Computed values

| formula | space group | case | functional | result |
|---|---|---|---|---|
| B1 Lu2 | R-3m, No. 166 | on the lattice of Gd2B | r2SCAN meta-GGA | electronic density of states near the Fermi level (within about 0.2 eV) 1.037 states/eV per atom; average Fermi velocity 2.254 10⁵ m/s |
| Ni1 Ru2 Sc3 | Cmmm, No. 65 | - | r2SCAN meta-GGA | resistivity ρ at 300 K 6.5 uOhm cm |